intermetallic Ba3IrIn3 [No. 12] was studied in r2SCAN, where its number of electrons in occupied 5p states per In atom equals 2.5 and its DOS-weighted average of E − EF over occupied In 5p states equals -1.69 eV.
NaMgH3 [Pnma] was studied in r2SCAN, where its number of electrons in occupied 1s states per H atom equals 1.7 and its centre of gravity of the occupied H 1s states with respect to the top of the valence band equals -1.99 eV.